DFT results

La2NiGa10 (space group I4/mmm) | r²SCAN | Fermi-level DOS projected onto La 5d orbitals (per eV per La atom): 0.23 | Fermi-level DOS projected onto La 4f orbitals (per eV per La atom): 0.11 | Fermi-level DOS projected onto Ni 3d orbitals (per eV per Ni atom): 0.29 | Fermi-level DOS projected onto Ga 4s orbitals (per eV per Ga atom): 0.052 | Fermi-level DOS projected onto Ga 4p orbitals (per eV per Ga atom): 0.14
ordered TiIn0.75Ga0.25 (space group P4/mmm) | r²SCAN | Fermi-level DOS projected onto Ti 3d orbitals (per eV per Ti atom): 0.88 | Fermi-level DOS projected onto In 5s orbitals (per eV per In atom): 0.009 | Fermi-level DOS projected onto In 5p orbitals (per eV per In atom): 0.12 | Fermi-level DOS projected onto Ga 4s orbitals (per eV per Ga atom): 0.009 | Fermi-level DOS projected onto Ga 4p orbitals (per eV per Ga atom): 0.13
PdCu2Zn3 (space group P4/mmm) | r²SCAN | Fermi-level DOS projected onto Pd 4d orbitals (per eV per Pd atom): 0.26 | Fermi-level DOS projected onto Cu 3d orbitals (per eV per Cu atom): 0.072 | Fermi-level DOS projected onto Zn 3d orbitals (per eV per Zn atom): 0.007
Sc2Ag4In (space group R-3m) | r²SCAN | Fermi-level DOS projected onto Sc 3d orbitals (per eV per Sc atom): 0.92 | Fermi-level DOS projected onto Ag 4d orbitals (per eV per Ag atom): 0.039 | Fermi-level DOS projected onto In 5s orbitals (per eV per In atom): 0.017 | Fermi-level DOS projected onto In 5p orbitals (per eV per In atom): 0.30
Pd6Ag5As (space group Immm) | r²SCAN | Fermi-level DOS projected onto Pd 4d orbitals (per eV per Pd atom): 0.23 | Fermi-level DOS projected onto Ag 4d orbitals (per eV per Ag atom): 0.049 | Fermi-level DOS projected onto As 4s orbitals (per eV per As atom): 0.069 | Fermi-level DOS projected onto As 4p orbitals (per eV per As atom): 0.49
Cs2RhBr6 (space group Fm-3m) | r2SCAN+rVV10 | Fermi-level DOS projected onto Rh 4d orbitals (per eV per Rh atom): 1.71 | Fermi-level DOS projected onto Br 4p orbitals (per eV per Br atom): 0.39
BaPdGa2Ge (space group I4mm) | r²SCAN | Fermi-level DOS projected onto Ba 5d orbitals (per eV per Ba atom): 0.37 | Fermi-level DOS projected onto Pd 4d orbitals (per eV per Pd atom): 0.22 | Fermi-level DOS projected onto Ga 4s orbitals (per eV per Ga atom): 0.10 | Fermi-level DOS projected onto Ga 4p orbitals (per eV per Ga atom): 0.32 | Fermi-level DOS projected onto Ge 4s orbitals (per eV per Ge atom): 0.024 | Fermi-level DOS projected onto Ge 4p orbitals (per eV per Ge atom): 0.42
MgNi2In (space group P63/mmc) | r²SCAN | Fermi-level DOS projected onto Ni 3d orbitals (per eV per Ni atom): 0.70 | Fermi-level DOS projected onto In 5s orbitals (per eV per In atom): 0.074 | Fermi-level DOS projected onto In 5p orbitals (per eV per In atom): 0.60
La2ZnAl3 (space group P63/mmc) | r²SCAN | Fermi-level DOS projected onto La 5d orbitals (per eV per La atom): 0.64 | Fermi-level DOS projected onto La 4f orbitals (per eV per La atom): 0.079 | Fermi-level DOS projected onto Zn 3d orbitals (per eV per Zn atom): 0.011 | Fermi-level DOS projected onto Al 3p orbitals (per eV per Al atom): 0.19
ordered LaMg0.2Zn0.8 (space group P4/mmm) | r²SCAN | Fermi-level DOS projected onto La 5d orbitals (per eV per La atom): 1.46 | Fermi-level DOS projected onto La 4f orbitals (per eV per La atom): 0.12 | Fermi-level DOS projected onto Zn 3d orbitals (per eV per Zn atom): 0.020
Ba2Ir3Al9 (space group Cmcm) | r²SCAN | Fermi-level DOS projected onto Ba 5d orbitals (per eV per Ba atom): 0.35 | Fermi-level DOS projected onto Ir 5d orbitals (per eV per Ir atom): 0.23 | Fermi-level DOS projected onto Al 3p orbitals (per eV per Al atom): 0.21
NbV8Mo3 (space group P3m1) | r²SCAN | Fermi-level DOS projected onto Nb 4d orbitals (per eV per Nb atom): 0.32 | Fermi-level DOS projected onto V 3d orbitals (per eV per V atom): 0.59 | Fermi-level DOS projected onto Mo 4d orbitals (per eV per Mo atom): 0.40
MgAu7 (space group I4/mmm) | r²SCAN | Fermi-level DOS projected onto Au 5d orbitals (per eV per Au atom): 0.076
Ba2Sr6Ni (space group Fm-3m) | r²SCAN | Fermi-level DOS projected onto Ba 5d orbitals (per eV per Ba atom): 0.95 | Fermi-level DOS projected onto Sr 4d orbitals (per eV per Sr atom): 0.52 | Fermi-level DOS projected onto Ni 3d orbitals (per eV per Ni atom): 0.077
Rb5F6 (space group C2/m) | r²SCAN | Fermi-level DOS projected onto F 2p orbitals (per eV per F atom): 1.97
Ag3Te (space group Pm-3m) | r²SCAN | Fermi-level DOS projected onto Ag 4d orbitals (per eV per Ag atom): 0.029 | Fermi-level DOS projected onto Te 5s orbitals (per eV per Te atom): 0.040 | Fermi-level DOS projected onto Te 5p orbitals (per eV per Te atom): 0.30
Cu4VCl6F (space group Cm) | r2SCAN+U | Fermi-level DOS projected onto Cu 3d orbitals (per eV per Cu atom): 0.97 | Fermi-level DOS projected onto V 3d orbitals (per eV per V atom): 1.06 | Fermi-level DOS projected onto Cl 3p orbitals (per eV per Cl atom): 0.19 | Fermi-level DOS projected onto F 2p orbitals (per eV per F atom): 0.14
La5Zn2Ga5 (space group C2/m) | r²SCAN | Fermi-level DOS projected onto La 5d orbitals (per eV per La atom): 0.75 | Fermi-level DOS projected onto La 4f orbitals (per eV per La atom): 0.081 | Fermi-level DOS projected onto Zn 3d orbitals (per eV per Zn atom): 0.013 | Fermi-level DOS projected onto Ga 4s orbitals (per eV per Ga atom): 0.014 | Fermi-level DOS projected onto Ga 4p orbitals (per eV per Ga atom): 0.42
Ca4PtN (space group C2/c) | r²SCAN | Fermi-level DOS projected onto Ca 3d orbitals (per eV per Ca atom): 0.29 | Fermi-level DOS projected onto Pt 5d orbitals (per eV per Pt atom): 0.064 | Fermi-level DOS projected onto N 2p orbitals (per eV per N atom): 0.17
Hf2NiSb (space group P21/m) | r²SCAN | Fermi-level DOS projected onto Hf 5d orbitals (per eV per Hf atom): 0.88 | Fermi-level DOS projected onto Ni 3d orbitals (per eV per Ni atom): 0.64 | Fermi-level DOS projected onto Sb 5s orbitals (per eV per Sb atom): 0.009 | Fermi-level DOS projected onto Sb 5p orbitals (per eV per Sb atom): 0.10
Ca4Mg (space group C2/m) | r²SCAN | Fermi-level DOS projected onto Ca 3d orbitals (per eV per Ca atom): 0.83
Ca2Zn2Sn3 (space group Cmcm) | r²SCAN | Fermi-level DOS projected onto Ca 3d orbitals (per eV per Ca atom): 0.25 | Fermi-level DOS projected onto Zn 3d orbitals (per eV per Zn atom): 0.008 | Fermi-level DOS projected onto Sn 5s orbitals (per eV per Sn atom): 0.035 | Fermi-level DOS projected onto Sn 5p orbitals (per eV per Sn atom): 0.28
LaScSe2 (space group R-3m) | r²SCAN | Fermi-level DOS projected onto La 5d orbitals (per eV per La atom): 0.80 | Fermi-level DOS projected onto La 4f orbitals (per eV per La atom): 0.22 | Fermi-level DOS projected onto Sc 3d orbitals (per eV per Sc atom): 0.94 | Fermi-level DOS projected onto Se 4p orbitals (per eV per Se atom): 0.066
Y5PtS4 (space group I4/mmm) | r²SCAN | Fermi-level DOS projected onto Y 4d orbitals (per eV per Y atom): 0.72 | Fermi-level DOS projected onto Pt 5d orbitals (per eV per Pt atom): 0.13 | Fermi-level DOS projected onto S 3p orbitals (per eV per S atom): 0.070
Ca2FeO4 (space group I4/mmm) | r2SCAN+U | Fermi-level DOS projected onto Ca 3d orbitals (per eV per Ca atom): 0.008 | Fermi-level DOS projected onto Fe 3d orbitals (per eV per Fe atom): 0.15 | Fermi-level DOS projected onto O 2p orbitals (per eV per O atom): 0.10
Ca2Au3In6 (space group P-62m) | r²SCAN | Fermi-level DOS projected onto Ca 3d orbitals (per eV per Ca atom): 0.25 | Fermi-level DOS projected onto Au 5d orbitals (per eV per Au atom): 0.056 | Fermi-level DOS projected onto In 5s orbitals (per eV per In atom): 0.057 | Fermi-level DOS projected onto In 5p orbitals (per eV per In atom): 0.35
Sc6Ga2C (space group Fm-3m) | r²SCAN | Fermi-level DOS projected onto Sc 3d orbitals (per eV per Sc atom): 0.88 | Fermi-level DOS projected onto Ga 4s orbitals (per eV per Ga atom): 0.004 | Fermi-level DOS projected onto Ga 4p orbitals (per eV per Ga atom): 0.17 | Fermi-level DOS projected onto C 2p orbitals (per eV per C atom): 0.050
Pd2CrTe6 (space group C2/m) | r2SCAN+rVV10 | Fermi-level DOS projected onto Pd 4d orbitals (per eV per Pd atom): 0.087 | Fermi-level DOS projected onto Cr 3d orbitals (per eV per Cr atom): 0.14 | Fermi-level DOS projected onto Te 5s orbitals (per eV per Te atom): 0.005 | Fermi-level DOS projected onto Te 5p orbitals (per eV per Te atom): 0.41
BaMgIn2Ga (space group I-4m2) | r²SCAN | Fermi-level DOS projected onto Ba 5d orbitals (per eV per Ba atom): 0.44 | Fermi-level DOS projected onto In 5s orbitals (per eV per In atom): 0.025 | Fermi-level DOS projected onto In 5p orbitals (per eV per In atom): 0.40 | Fermi-level DOS projected onto Ga 4s orbitals (per eV per Ga atom): 0.055 | Fermi-level DOS projected onto Ga 4p orbitals (per eV per Ga atom): 0.23
Mg5Rh6Si (space group Cmmm) | r²SCAN | Fermi-level DOS projected onto Rh 4d orbitals (per eV per Rh atom): 0.44 | Fermi-level DOS projected onto Si 3p orbitals (per eV per Si atom): 0.27
LaRh2Bi3 (space group Pmc21) | r²SCAN | Fermi-level DOS projected onto La 5d orbitals (per eV per La atom): 0.60 | Fermi-level DOS projected onto La 4f orbitals (per eV per La atom): 0.065 | Fermi-level DOS projected onto Rh 4d orbitals (per eV per Rh atom): 0.50 | Fermi-level DOS projected onto Bi 6s orbitals (per eV per Bi atom): 0.041 | Fermi-level DOS projected onto Bi 6p orbitals (per eV per Bi atom): 0.57
Sr3Mg7Sn4 (space group C2/m) | r²SCAN | Fermi-level DOS projected onto Sr 4d orbitals (per eV per Sr atom): 0.38 | Fermi-level DOS projected onto Sn 5s orbitals (per eV per Sn atom): 0.026 | Fermi-level DOS projected onto Sn 5p orbitals (per eV per Sn atom): 0.40